Ba2GeO4 (space group No. 14)
functional: SevenNet-0 (machine-learned potential)
E_f: -2.52 eV per atom

V5Te8 (space group No. 12)
functional: PET-OMat-S (machine-learned potential)
E_f: -0.35 eV per atom

CrCu2Pd (space group No. 225)
functional: vdW-DF-C09
remark: not the ground state; doubtful: it includes the strain energy of another functional's geometry
E_f: 0.20 eV per atom

HgSnSeTe (space group No. 160)
functional: r²SCAN+rVV10
E_f: -0.23 eV per atom

Li2MgTiS4 (space group No. 82)
functional: PBEsol
E_f: -1.32 eV per atom

SnGe3C6 (space group R3m)
functional: LDA
E_f: 1.03 eV per atom

Cd5HgS4Se2 (space group No. 156)
functional: HSE06
E_f: -0.66 eV per atom

TaSn2PtS8 (space group P2/m)
functional: SCAN+rVV10
remark: doubtful: it includes the strain energy of another functional's geometry
E_f: -0.61 eV per atom

Sn3Zn4S3Se4 (space group No. 160)
functional: r2SCAN
remark: doubtful: it includes the strain energy of another functional's geometry
E_f: -0.50 eV per atom

Mo5Al2C2N (space group R-3m)
functional: r2SCAN
E_f: -0.13 eV per atom

TiNbPb2As2 (space group P4mm)
functional: RPA@r²SCAN
E_f: 0.04 eV per atom

Mo4Pd5Pt3 (space group No. 5)
functional: LAK
remark: doubtful: it includes the strain energy of another functional's geometry
E_f: -0.12 eV per atom

MgPb4Se5 (space group R-3m)
functional: MACE-MPA-0 (machine-learned potential)
E_f: -0.68 eV per atom

Mg2GeO4 (space group No. 74)
functional: MACE-MPA-0 (machine-learned potential)
E_f: -2.48 eV per atom

HfNb3O8 (space group No. 166)
functional: r2SCAN
E_f: -2.83 eV per atom

In5PSb4 (space group No. 160)
functional: LDA
E_f: -0.07 eV per atom

HfZr3Ti3Ga (space group No. 156)
functional: r2SCAN
E_f: -0.06 eV per atom

InYO2 (space group Pmmm)
functional: SevenNet-0 (machine-learned potential)
E_f: -2.06 eV per atom

Ti5Co4Ag (space group P4/mmm)
functional: PBEsol
E_f: -0.32 eV per atom

Sn2Cd3SeTe4 (space group No. 107)
functional: PBEsol
E_f: -0.30 eV per atom

SrFeRhAs2 (space group F222), F222 order
functional: r²SCAN-L
remark: doubtful: it includes the strain energy of another functional's geometry
E_f: -0.67 eV per atom

Pb3GeO5 (space group No. 215)
functional: AM05
E_f: -1.21 eV per atom

GaSe (space group Fm-3m)
functional: PBEsol+D3(BJ)
E_f: -0.44 eV per atom
measured: GaSe (phase not stated): formation enthalpy = -158.99 kJ/mol (298 K)

Au2HgGeS4 (space group No. 121)
functional: WC
remark: doubtful: it includes the strain energy of another functional's geometry
E_f: -0.08 eV per atom

Pd2AuCuSn4 (space group No. 164)
functional: r²SCAN+rVV10
E_f: -0.31 eV per atom

Ru4AgPt3Al8 (space group No. 139)
functional: PBEsol
E_f: -0.79 eV per atom

Mg2NiCd (space group Fm-3m)
functional: HSE06
E_f: -0.07 eV per atom

Sn3In2Se3Te3 (space group No. 12)
functional: PBEsol
E_f: -0.31 eV per atom

BiSb3S3Te3 (space group Imm2)
functional: revTPSS
remark: doubtful: it includes the strain energy of another functional's geometry
E_f: 0.01 eV per atom

In8N3As4Bi (space group No. 156)
functional: HSE06
remark: doubtful: it includes the strain energy of another functional's geometry
E_f: 0.10 eV per atom

NbPtS3Se (space group No. 156)
functional: r2SCAN
remark: doubtful: it includes the strain energy of another functional's geometry
E_f: -0.77 eV per atom

Sc2Cu2Al2InSn (space group Cmmm)
functional: mBEEF
remark: doubtful: it includes the strain energy of another functional's geometry
E_f: -0.37 eV per atom